Simulation summary

Calculations on triclinic HfZr₂Se₄ (hafnium zirconium selenide) [#1] with PBEsol yield a volume per atom of 21.7 Å³ per atom.